Formula & Case & Theory & Remark & Result \\
\hline
amorphous ternary oxide containing indium and gallium in a mole ratio of 3 to 1 & 18 Ga atoms, defect-free, melt-quenched sample 5 & r2SCAN with semicore states & such values missed their lab check; a learned potential made the glass & ⁷¹Ga C_Q magnitude averaged over all sites 15.7 MHz; magnitude of the ⁷¹Ga quadrupole coupling constant C_Q averaged over the 9 atoms with 4 O nearest neighbors 17.9 MHz; magnitude of the ⁷¹Ga quadrupole coupling constant C_Q averaged over the 7 atoms with 5 O nearest neighbors 13.9 MHz \\
a-In–Ga–Zn–O with cation ratio In:Ga:Zn = 2:1:2 & 14 Ga atoms, defect-free, melt-quenched sample 5 & r2SCAN with semicore states & such values missed their lab check; a learned potential made the glass & ⁷¹Ga C_Q magnitude averaged over all sites 17.8 MHz; magnitude of the ⁷¹Ga quadrupole coupling constant C_Q averaged over the 11 atoms with 4 O nearest neighbors 18.5 MHz; magnitude of the ⁷¹Ga quadrupole coupling constant C_Q averaged over the 3 atoms with 5 O nearest neighbors 15.2 MHz \\
amorphous ternary oxide containing gallium and zinc in a mole ratio of 2 to 1 & 48 Ga atoms, defect-free, melt-quenched sample 5 & r2SCAN with semicore states & such values missed their lab check; a learned potential made the glass & ⁷¹Ga C_Q magnitude averaged over all sites 17.6 MHz; magnitude of the ⁷¹Ga quadrupole coupling constant C_Q averaged over the 33 atoms with 4 O nearest neighbors 17.3 MHz; magnitude of the ⁷¹Ga quadrupole coupling constant C_Q averaged over the 15 atoms with 5 O nearest neighbors 18.1 MHz \\
amorphous Ga-Zn oxide (Ga:Zn = 1:1) & 36 Ga atoms, defect-free, quenched sample 5 & r2SCAN with semicore states & such values missed their lab check; a learned potential made the glass & ⁷¹Ga C_Q magnitude averaged over all sites 17.5 MHz; magnitude of the ⁷¹Ga quadrupole coupling constant C_Q averaged over the 32 atoms with 4 O nearest neighbors 17.5 MHz; magnitude of the ⁷¹Ga quadrupole coupling constant C_Q averaged over the 4 atoms with 5 O nearest neighbors 16.8 MHz \\
amorphous Ga2O3 & 72 Ga atoms, defect-free, quenched sample 6 & LAK on r2SCAN geometries & such values missed their lab check; a learned potential made the glass & ⁷¹Ga C_Q magnitude averaged over all sites 17.0 MHz; magnitude of the ⁷¹Ga quadrupole coupling constant C_Q averaged over the 37 atoms with 4 O nearest neighbors 16.9 MHz; magnitude of the ⁷¹Ga quadrupole coupling constant C_Q averaged over the 31 atoms with 5 O nearest neighbors 17.6 MHz; magnitude of the ⁷¹Ga quadrupole coupling constant C_Q averaged over the 4 atoms with 6 O nearest neighbors 13.0 MHz \\